DFT results

ZrSiO4 in I41/amd, interstitial Ni, in the growth that favours it most, with chemical potentials relative to the elements of 0 eV for Ni by r2SCAN with HSE06 band edges (remark: a lower state may be missing; not checked against measurements) -> charge-state +2 formation energy (EF at the VB maximum) -3.72 eV, charge-state +1 formation energy (EF at the VB maximum) -0.38 eV, charge-state 0 formation energy (EF at the VB maximum) 4.12 eV, charge-state -1 formation energy (EF at the VB maximum) 10.21 eV, charge-state -2 formation energy (EF at the VB maximum) 15.60 eV, defect formation energy E^f for a mid-gap Fermi level 2.73 eV
ZrO2 in #29, Co in an interstitial position (Co_i), under the most favourable growth conditions for the dopant, Δμ_Co = 0 eV relative to the elemental phase by r2SCAN with HSE06 band edges (remark: a lower state may be missing; not checked against measurements) -> charge-state -2 formation energy (EF at the VB maximum) 13.19 eV, charge-state -3 formation energy (EF at the VB maximum) 18.03 eV
B1 PbS, O at the S position (OS), under the most favourable growth conditions for the dopant, Δμ_O = -2.54 eV and Δμ_S = -1.34 eV relative to the elemental phases by r2SCAN+rVV10 with HSE06 band edges (remark: not checked against measurements) -> charge-state 0 formation energy (EF at the VB maximum) 0.78 eV, defect formation energy E^f for a mid-gap Fermi level 0.78 eV
beta-Ga2O3 in C2/m, interstitial Au, in the growth that favours it most, with chemical potentials relative to the elements of 0 eV for Au by r2SCAN with HSE06 band edges (remark: a lower state may be missing; not checked against measurements) -> charge-state -1 formation energy (EF at the VB maximum) 10.36 eV
hexagonal CdSe, Sc at the Cd position (ScCd), under the most favourable growth conditions for the dopant, Δμ_Sc = -2.78 eV and Δμ_Cd = 0 eV relative to the elemental phases by r2SCAN+rVV10 with HSE06 band edges (remark: not checked against measurements) -> charge-state +1 formation energy (EF at the VB maximum) -0.67 eV, defect formation energy E^f for a mid-gap Fermi level 0.12 eV
sphalerite ZnSe, C in an interstitial position (C_i), under the most favourable growth conditions for the dopant, Δμ_C = 0 eV relative to the elemental phase by r2SCAN with HSE06 band edges (remark: a lower state may be missing; not checked against measurements) -> charge-state -2 formation energy (EF at the VB maximum) 9.93 eV
Aurivillius-phase SrBi2Ta2O9 in Cmc21, B on O's site, on the 8b site with 1 Ta neighbours at a mean 1.89 Å, in the growth that favours it most, with chemical potentials relative to the elements of -3.26 eV for B and -2.25 eV for O by r2SCAN with HSE06 band edges (remark: a lower state may be missing; not checked against measurements) -> charge-state -3 formation energy (EF at the VB maximum) 17.76 eV
Mg3CdTe4 in P-43m, Ir on Mg's site, an ordered alloy, in the growth that favours it most, with chemical potentials relative to the elements of 0 eV for Ir and -1.54 eV for Mg by r2SCAN+rVV10 with HSE06 band edges (remark: an unsure finite-size correction; not checked against measurements) -> charge-state +3 formation energy (EF at the VB maximum) 1.69 eV
WO3 in #14, Ir at the W position (IrW), using elemental reference phases for the atomic chemical potentials by DFT-HSE06 (remark: a hybrid suits this metal reservoir poorly; not checked against measurements) -> charge-state -1 formation energy (EF at the VB maximum) 9.21 eV, charge-state -3 formation energy (EF at the VB maximum) 13.67 eV
cubic La2O3 in #206, F in an interstitial position (F_i), under the most favourable growth conditions for the dopant, Δμ_F = -3.83 eV relative to the elemental phase by r2SCAN with HSE06 band edges (remark: a lower state may be missing; the guest may have taken a host atom's site; not checked against measurements) -> charge-state +1 formation energy (EF at the VB maximum) 0.03 eV
zinc-blende GaSb in F-43m, Cd on Ga's site, in the growth that favours it most, with chemical potentials relative to the elements of -0.16 eV for Cd and -0.42 eV for Ga by r2SCAN+rVV10 with HSE06 band edges (remark: an unsure finite-size correction; not checked against measurements) -> charge-state -1 formation energy (EF at the VB maximum) 0.71 eV, defect formation energy E^f for a mid-gap Fermi level 0.27 eV
ordered AlSb0.75As0.25 in #215, Se at the Sb position (SeSb), ordered phase of the alloy, optimal growth conditions for incorporation, chemical potentials of -1.65 eV (Se) and -0.48 eV (Sb) relative to their elemental references by r2SCAN+rVV10 with HSE06 band edges + a hydrogenic model with r2SCAN's band mass (remark: not checked against measurements) -> charge-state 0 formation energy (EF at the VB maximum) 1.07 eV
ordered In0.125Al0.875N in #8, B at the N position (BN), ordered alloy, 2a site coordinated by 4 Al at an average distance of 1.94 Å, Δμ_B = -2.55 eV and Δμ_N = -0.2 eV relative to the elemental phases by r2SCAN with HSE06 band edges (remark: an unsure finite-size correction; not checked against measurements) -> charge-state +6 formation energy (EF at the VB maximum) 2.62 eV, charge-state +5 formation energy (EF at the VB maximum) 3.12 eV
ordered Ga0.125Al0.875N in #8, Sc at the Ga position (ScGa), ordered phase of the alloy, optimal growth conditions for incorporation, chemical potentials of -3.06 eV (Sc) and 0 eV (Ga) relative to their elemental references by r2SCAN with HSE06 band edges + a polaron self-interaction correction (remark: not checked against measurements) -> charge-state +1 formation energy (EF at the VB maximum) 1.15 eV
Al7BN8 in Cm, Si on N's site, an ordered alloy, on the 2a site with 1 B + 3 Al neighbours at a mean 1.83 Å, in the growth that favours it most, with chemical potentials relative to the elements of 0 eV for Si and -2.69 eV for N by r2SCAN with HSE06 band edges (remark: the host itself is unstable; the chemical potentials are unsure; an unsure finite-size correction; not checked against measurements) -> charge-state +4 formation energy (EF at the VB maximum) -4.25 eV, charge-state +3 formation energy (EF at the VB maximum) -2.03 eV, defect formation energy E^f for a mid-gap Fermi level 5.60 eV
zinc-blende CdTe, Ru at the Cd position (RuCd), under the most favourable growth conditions for the dopant, Δμ_Ru = 0 eV and Δμ_Cd = -0.41 eV relative to the elemental phases by r2SCAN+rVV10 with HSE06 band edges (remark: not checked against measurements) -> charge-state +2 formation energy (EF at the VB maximum) 1.67 eV, charge-state +1 formation energy (EF at the VB maximum) 1.99 eV, charge-state 0 formation energy (EF at the VB maximum) 2.70 eV, charge-state -1 formation energy (EF at the VB maximum) 3.79 eV, charge-state -2 formation energy (EF at the VB maximum) 6.17 eV, defect formation energy E^f for a mid-gap Fermi level 2.70 eV
monoclinic As2Te3, Nb at the As position (NbAs), Wyckoff position 4i, 6-fold coordinated by Te at 2.87 Å on average, chemical potentials chosen to minimize the formation energy, μ_Nb = -1.89 eV and μ_As = -0.01 eV referenced to the elements by r2SCAN+rVV10 with HSE06 band edges (remark: not converged with the cell's size; not checked against measurements) -> charge-state 0 formation energy (EF at the VB maximum) 1.36 eV, charge-state -1 formation energy (EF at the VB maximum) 1.98 eV, charge-state -2 formation energy (EF at the VB maximum) 2.56 eV
YAl3N4 in #8, Pd at the Y position (PdY), ordered phase of the alloy, optimal growth conditions for incorporation, chemical potentials of -0.22 eV (Pd) and -2.89 eV (Y) relative to their elemental references by r2SCAN with HSE06 band edges (remark: the host itself is unstable; the chemical potentials are unsure; not checked against measurements) -> charge-state +2 formation energy (EF at the VB maximum) 0.79 eV, charge-state +1 formation energy (EF at the VB maximum) 1.39 eV, charge-state 0 formation energy (EF at the VB maximum) 2.82 eV, charge-state -1 formation energy (EF at the VB maximum) 4.88 eV, charge-state -2 formation energy (EF at the VB maximum) 7.85 eV, defect formation energy E^f for a mid-gap Fermi level 2.82 eV
ordered Mg0.5Zn0.5Se in #115, Pt in an interstitial position (Pt_i), chemically ordered alloy, growth conditions giving the lowest formation energy, Δμ(Pt) = -0.18 eV with respect to elemental Pt by r2SCAN+rVV10 with HSE06 band edges (remark: a lower state may be missing; an unsure finite-size correction; not checked against measurements) -> charge-state +3 formation energy (EF at the VB maximum) 1.18 eV
normal spinel MgAl2O4, Li in an interstitial position (Li_i), under the most favourable growth conditions for the dopant, Δμ_Li = -0.65 eV relative to the elemental phase by r2SCAN with HSE06 band edges (remark: a lower state may be missing; not checked against measurements) -> charge-state +1 formation energy (EF at the VB maximum) -2.58 eV, defect formation energy E^f for a mid-gap Fermi level 1.01 eV
monoclinic As2Se3 in #14, Bi at the Se position (BiSe), Wyckoff site 4e with 2 As neighbors at an average distance of 2.45 Å, under the growth conditions most favorable to the defect, Δμ_Bi = -0.75 eV and Δμ_Se = -0.23 eV relative to the elemental phases by r2SCAN+rVV10 with HSE06 band edges (remark: not converged with the cell's size; not checked against measurements) -> charge-state +3 formation energy (EF at the VB maximum) 0.83 eV, charge-state +2 formation energy (EF at the VB maximum) 0.88 eV, charge-state +1 formation energy (EF at the VB maximum) 0.94 eV, charge-state 0 formation energy (EF at the VB maximum) 1.54 eV, charge-state -1 formation energy (EF at the VB maximum) 2.63 eV, defect formation energy E^f for a mid-gap Fermi level 1.54 eV
cubic SrTiO3 in Pm-3m, Ir on Sr's site, with the pure elements as reservoirs by DFT-HSE06 (remark: an unsure finite-size correction; a hybrid suits this metal reservoir poorly; not checked against measurements) -> charge-state +5 formation energy (EF at the VB maximum) 1.88 eV
orthorhombic Ta3N5, Pd at the Ta position (PdTa), Wyckoff position 4c, coordinated by 6 N at 2.08 Å on average, μ_Pd = -0.16 eV and μ_Ta = -1.68 eV referenced to the elemental phases by r2SCAN with HSE06 band edges (remark: a lower state may be missing; not checked against measurements) -> charge-state -1 formation energy (EF at the VB maximum) 7.17 eV, charge-state -2 formation energy (EF at the VB maximum) 8.57 eV, charge-state -3 formation energy (EF at the VB maximum) 10.24 eV
ordered Ga0.75Al0.25P in #215, Na at the Al position (NaAl), ordered phase of the alloy, optimal growth conditions for incorporation, chemical potentials of -0.71 eV (Na) and -1.18 eV (Al) relative to their elemental references by r2SCAN with HSE06 band edges (remark: not converged with the cell's size; not checked against measurements) -> charge-state +1 formation energy (EF at the VB maximum) 3.27 eV